Simulation summary

1. indium aluminum phosphide (InAlP2) (P-4m2), Ni_Al center: r²SCAN shortest Ni–P separation, defect charge 0 2.27 angstrom, off-center displacement of Ni (charge state 0) 0.01 angstrom, shortest Ni–P separation, defect charge -1 2.30 angstrom, off-center displacement of Ni (charge state -1) 0.15 angstrom, shortest Ni–P separation, defect charge -2 2.25 angstrom, off-center displacement of Ni (charge state -2) 0.00 angstrom
2. gas-phase dissociative electron attachment e⁻ + Sc(NH2)(OEt)2 → Sc(OEt)2 + NH2⁻: CCSD(T)//ωB97X-D3(BJ) (remark: not checked against measurements) thermochemical onset at 0 K 3.57 eV
3. Al(CH₃)Cl₂* → AlCl₂* + CH₃* on Al-terminated Ni₂Al₃(10-11): optB88-vdW//rev-vdW-DF2 (remark: the same calculation in rev-vdW-DF2 missed its lab check) activation energy (E_a) relative to the adsorbed reactant state 0.66 eV, transition-state energy referenced to the vapor-phase reactant -1.78 eV
4. germanium (100) surface in the 2×1 reconstruction with one hydrogen atom at each end of every dimer, etch step (*Ge)2(*GeH)Ge(OH) + HF(g) → (*Ge)2GeF(OH) + *GeH2 (HF breaking the Ge-Ge dimer bond), 1.28 nm² surface cell: r2SCAN+rVV10 (remark: its k-points omit Γ, so the gap may be too wide) computed pre-reaction bandgap of the thin slab with surface states 1.39 eV, computed electronic band gap of the thin slab in the transition structure, with surface states included 1.25 eV, computed band gap of the thin slab with adsorbed products, including surface states 1.46 eV
5. amorphous In-Ga-Zn oxide (In:Ga:Zn = 1:4:1), mean spectrum of 8 random O atoms, defect-free, quenched sample 6, 1 eV broadening, energy scale calibrated to ZnO's measured peak: r2SCAN with half a core hole (remark: such values missed their lab check; a learned potential made the glass) O K-edge absorption onset at a cross section of 0.25 Mb 532.45 eV, centre of gravity of the oxygen K-edge X-ray absorption spectrum over 528–548 eV 539.11 eV, energy position E_max of the only O K-edge XAS maximum 535.2 eV
6. amorphous SiO2 with 4.1 OH per nm², band of the Hf-O stretch of O bonded to C and Hf (mixed with the O-C stretch of CH3 bonded to O; one mode per cell) at the reacting site after the step O-H* + O-Hf(OMe)3* → (O)2Hf(OMe)2* + MeOH (earlier: Hf(OMe)4 monomer binds at O-H and loses OMe as MeOH), 1.5 nm² cell: rev-vdW-DF2 (remark: such values missed their lab check in r2SCAN+rVV10; one small patch, and a learned potential made the glass; the product may have lower forms) harmonic vibrational frequency 522 1/cm
7. zircon (ZrSiO4), Y_Zr center, total spin moment of 2 μB in the +1 charge state and 1 μB in the 0 charge state: HSE06 + one-dimensional multiphonon theory (remark: from an extrapolated curve; such values missed their lab check badly, and real capture can be far faster) direct MPE hole capture cross section at 300 K (initial charge 0) 8.8e-17 cm², direct MPE hole capture cross section at 150 K (initial charge 0) 2.9e-18 cm², direct MPE hole capture cross section at 450 K (initial charge 0) 4.3e-16 cm², hole trapping coefficient at 300 K via direct multiphonon emission, trap charge state 0 prior to capture 5.3e-10 cm³/s, thermal activation energy of σ_p near 300 K, hole capture by the defect in charge state 0 0.11 eV
8. h-boron nitride, C_B-Va_B, at the measured lattice, charge 0, spin 1, about Cs symmetry, nucleus: B with 3 N at 1.39 to 1.47 Å, 3.95 Å from the atom with the most spin: r2SCAN on HSE06 geometries (remark: not fully relaxed) C_Q(¹¹B) 3.41 MHz, atomic spin population (Voronoi partitioning) -0.005 electrons